DFT results

Li<sub>2</sub>CaSiTe<sub>4</sub> (space group I-42m) was studied in PET-OMat-S (machine-learned potential), where its ΔE<sub>f</sub> equals -0.79 eV/atom. Within rMS-RPBEl, ZnPd<sub>2</sub>Y (space group R-3m) is found to have a ΔE<sub>f</sub> of -0.75 eV/atom. Within r2SCAN, Ga<sub>6</sub>RuBa (space group P4/mmm) is found to have a ΔE<sub>f</sub> of -0.35 eV/atom. PbBeZn2Te4 (space group #156) was studied in PBEsol, where its ΔE<sub>f</sub> equals -0.26 eV/atom. Within PBEsol, AgRh<sub>6</sub>Co (space group P4/mmm) (remark: not the ground state) is found to have a ΔE<sub>f</sub> of 0.17 eV/atom. Within SevenNet-0 (machine-learned potential), VW2 (space group I4/mmm) is found to have a ΔE<sub>f</sub> of -0.21 eV/atom. GeZr<sub>3</sub>O<sub>8</sub> (space group P-4m2) was studied in MACE-MPA-0 (machine-learned potential), where its ΔE<sub>f</sub> equals -2.93 eV/atom. Within SevenNet-l3i5 (machine-learned potential), Al<sub>2</sub>B<sub>4</sub>SbAs<sub>5</sub> (space group Cm) is found to have a ΔE<sub>f</sub> of 0.04 eV/atom. C<sub>18</sub>H<sub>12</sub>N<sub>2</sub>Se<sub>2</sub> (space group P-1) was studied in HSE06+D3(BJ) (remark: doubtful: it relaxed to a cell whose proportions differ from the given one's by over 8%), where its ΔE<sub>f</sub> equals 0.05 eV/atom. Al<sub>2</sub>In<sub>3</sub>BP<sub>6</sub> (space group P3m1) was studied in r2SCAN, where its ΔE<sub>f</sub> equals -0.29 eV/atom. CaSnS2 (space group P4/nmm) (started as Pmn21) was studied in vdW-DF-cx, where its ΔE<sub>f</sub> equals -1.52 eV/atom. Within r2SCAN, Cu<sub>3</sub>LiNa<sub>2</sub>Ge<sub>6</sub> (space group R32) is found to have a ΔE<sub>f</sub> of 0.16 eV/atom. Within PBEsol, CuNi<sub>3</sub>Co<sub>4</sub> (space group P2/m) is found to have a ΔE<sub>f</sub> of 0.04 eV/atom. When CoSi2 (Fm-3m) is measured, the formation enthalpy is -24.6 kcal/mol (298 K). Within PET-OMat-S (machine-learned potential), cobalt disilicide (space group Pnnm) is found to have a ΔE<sub>f</sub> of -0.21 eV/atom. Al<sub>2</sub>Cd<sub>2</sub>Y (space group I4/mmm) was studied in PBEsol+SOC, where its ΔE<sub>f</sub> equals -0.22 eV/atom. Within r2SCAN, Ti<sub>3</sub>Ge (space group Pm-3n) is found to have a ΔE<sub>f</sub> of -0.44 eV/atom. Within PET-MAD-S 1.6 (machine-learned potential), ordered Zr<sub>2</sub>Zn<sub>0.5</sub>Cd<sub>0.5</sub>C (space group P-6m2) is found to have a ΔE<sub>f</sub> of -0.65 eV/atom. SnGa<sub>6</sub>Ag (space group Cmmm) (Cmmm-ordered) was studied in MACE-MPA-0 (machine-learned potential), where its ΔE<sub>f</sub> equals 0.03 eV/atom. Within WC, InPtNiRu (space group F-43m) (remark: doubtful: it includes the strain energy of another functional's geometry) is found to have a ΔE<sub>f</sub> of 0.11 eV/atom. Ir<sub>4</sub>B (space group R-3m) was studied in r2SCAN, where its ΔE<sub>f</sub> equals 0.02 eV/atom. NbHf<sub>2</sub>TiO<sub>8</sub> (space group C222) was studied in r2SCAN, where its ΔE<sub>f</sub> equals -3.38 eV/atom. Nb<sub>2</sub>VHfN<sub>2</sub> (space group Amm2) was studied in r2SCAN, where its ΔE<sub>f</sub> equals -1.05 eV/atom. Within HSE06, InHg<sub>7</sub> (space group Fm-3m) is found to have a ΔE<sub>f</sub> of 0.00 eV/atom. Within HSE06, Ag<sub>3</sub>RhSc<sub>4</sub> (space group P4/mmm) is found to have a ΔE<sub>f</sub> of -0.51 eV/atom. Au<sub>2</sub>K<sub>3</sub>Br<sub>5</sub> (space group I4/mmm) was studied in r2SCAN, where its ΔE<sub>f</sub> equals -1.13 eV/atom. Within RPA@r2SCAN, Mg<sub>2</sub>PbS<sub>3</sub> (space group P3m1) is found to have a ΔE<sub>f</sub> of -1.29 eV/atom. CoSr<sub>2</sub>PO<sub>6</sub> (space group Fm-3m) was studied in r2SCAN, where its ΔE<sub>f</sub> equals -2.36 eV/atom. Ga<sub>2</sub>MoNaF<sub>6</sub> (space group Fm-3m) was studied in r2SCAN, where its ΔE<sub>f</sub> equals -2.25 eV/atom. CoPt<sub>2</sub>PdGe<sub>2</sub> (space group P-6m2) was studied in PBEsol, where its ΔE<sub>f</sub> equals -0.25 eV/atom. Within r2SCAN, AgCuCo<sub>4</sub> (space group P4/mmm) is found to have a ΔE<sub>f</sub> of 0.20 eV/atom. LaPtSn (space group F-43m) was studied in HSE06, where its ΔE<sub>f</sub> equals -1.05 eV/atom. ordered Cd<sub>0.5</sub>Hg<sub>0.5</sub>Se<sub>0.25</sub>Te<sub>0.75</sub> (space group R-3m) was studied in PBEsol, where its ΔE<sub>f</sub> equals -0.16 eV/atom.